Q: What does HSE03 give for BaMnFeAs₂(100) (#119) (5.9 Å film)?
A: The work function Φ is 3.33 eV.

Task: estimate the DFT-HSE06 result for Rh₂AgGa₂(100) (#127) (10.6 Å film) (remark: doubtful: it includes the strain energy of another functional's geometry).
Answer: specific surface energy 1.73 J/m^2

Q: What does DFT-PBEsol give for MnBiO₄(010) (#65) (6.7 Å film)?
A: The work function Φ is 6.33 eV.

Task: estimate the PET-MAD-S 1.6 (machine-learned potential) result for a neutral H interstitial in MgHf12Al3 (P4/mmm) (32-atom cell, from the pure elements).
Answer: defect formation energy -0.72 eV